| Crystal | Case | Method | Remark | Result |
|---|---|---|---|---|
| solid Fe(C10H14O2)(CO)3 (C10H14O2 has SMILES CCCC(=O)OC1=CC=CCC1) | molecular crystal, space group P21/c, 4 formula units per primitive cell | r2SCAN-D4//rev-vdW-DF2 | the same calculation in rev-vdW-DF2 missed its lab check on differences between like compounds; melting and decomposition are ignored; this method overstates metal-organics' vapor pressures, on average over tenfold | log10 of the vapor pressure in Pa (25 °C) 0.2; log10 of the vapor pressure in Pa (50 °C) 1.5; log10 of the vapor pressure in Pa (100 °C) 3.6; log10 of the vapor pressure in Pa (150 °C) 5.1; sublimation temperature at a vapor pressure of 1 Torr 337 K |
| Ru(GeCl3)2(CO)4(cr) | molecular crystal, space group P21/c, 2 formula units per primitive cell | rev-vdW-DF2 | this method missed its lab check on differences between like compounds; melting and decomposition are ignored; this method overstates metal-organics' vapor pressures, on average over tenfold; a very soft mode may overstate the entropy and pressure; this functional's sublimation energies depend on the pseudopotentials | log10 of the vapor pressure in Pa (25 °C) -1.8; log10 of the vapor pressure in Pa (50 °C) -0.3; log10 of the vapor pressure in Pa (100 °C) 2.1; log10 of the vapor pressure in Pa (150 °C) 4.0; sublimation temperature at a vapor pressure of 1 Torr 373 K |
| solid Ru(C5Me5)(CO)2Cl | molecular crystal, space group P-1, 2 formula units per primitive cell, an ordered model of a disordered crystal | rev-vdW-DF2 | this method missed its lab check on differences between like compounds; melting and decomposition are ignored; this method overstates metal-organics' vapor pressures, on average over tenfold; this functional's sublimation energies depend on the pseudopotentials | log10 of the vapor pressure in Pa (25 °C) -3.1; log10 of the vapor pressure in Pa (75 °C) -0.3; log10 of the vapor pressure in Pa (125 °C) 1.8; log10 of the vapor pressure in Pa (175 °C) 3.4; sublimation temperature at a vapor pressure of 1 Torr 407 K |
| solid Zn(hmds)2 | molecular crystal, space group P21/c, 4 formula units per primitive cell | r2SCAN+rVV10//rev-vdW-DF2 | the same calculation in rev-vdW-DF2 missed its lab check on differences between like compounds; melting and decomposition are ignored; a very soft mode may overstate the entropy and pressure | log10 of the vapor pressure in Pa (25 °C) -0.6 |
| solid Cr(C16H22Si2) (C16H22Si2 has SMILES C[Si](C)(c1ccccc1)[Si](C)(C)c1ccccc1) | molecular crystal, space group Pnma, 4 formula units per primitive cell | r2SCAN-D4//rev-vdW-DF2 | the same calculation in rev-vdW-DF2 missed its lab check on differences between like compounds; melting and decomposition are ignored; this method overstates metal-organics' vapor pressures, on average over tenfold; a very soft mode may overstate the entropy and pressure | log10 of the vapor pressure in Pa (25 °C) -1.9; log10 of the vapor pressure in Pa (100 °C) 1.8; log10 of the vapor pressure in Pa (150 °C) 3.6; log10 of the vapor pressure in Pa (200 °C) 5.0; sublimation temperature at a vapor pressure of 1 Torr 380 K |
| solid C12H27S3Sb (SMILES CC(C)(C)[S][Sb]([S]C(C)(C)C)[S]C(C)(C)C) | molecular crystal, space group P63, 2 formula units per primitive cell, an ordered model of a disordered crystal | r2SCAN+rVV10//rev-vdW-DF2 | the same calculation in rev-vdW-DF2 missed its lab check on differences between like compounds; melting and decomposition are ignored | log10 of the vapor pressure in Pa (25 °C) -3.4; log10 of the vapor pressure in Pa (100 °C) 0.8; log10 of the vapor pressure in Pa (150 °C) 2.8; log10 of the vapor pressure in Pa (200 °C) 4.3; sublimation temperature at a vapor pressure of 1 Torr 405 K |
| solid La(C5HMe4)3 (C5HMe4 has SMILES Cc1c(C)c(C)[cH-]c1C) | molecular crystal, space group R-3, 2 formula units per primitive cell, hypothetical packing copied from the Ce analogue | r2SCAN+rVV10//rev-vdW-DF2 | the same calculation in rev-vdW-DF2 missed its lab check on differences between like compounds; melting and decomposition are ignored | log10 of the vapor pressure in Pa (25 °C) -9.9; log10 of the vapor pressure in Pa (200 °C) 0.1; log10 of the vapor pressure in Pa (250 °C) 1.7; log10 of the vapor pressure in Pa (300 °C) 3.1; sublimation temperature at a vapor pressure of 1 Torr 537 K |
| solid Cr(C5H7O3)3 (C5H7O3 has SMILES COC(=O)C=C(C)[O-]) | molecular crystal, space group P-1, 2 formula units per primitive cell, hypothetical packing copied from the Al analogue | r2SCAN+rVV10//rev-vdW-DF2 | the same calculation in rev-vdW-DF2 missed its lab check on differences between like compounds; melting and decomposition are ignored; a very soft mode may overstate the entropy and pressure | log10 of the vapor pressure in Pa (25 °C) -5.1; log10 of the vapor pressure in Pa (75 °C) -1.4; log10 of the vapor pressure in Pa (125 °C) 1.3; log10 of the vapor pressure in Pa (175 °C) 3.4; sublimation temperature at a vapor pressure of 1 Torr 416 K |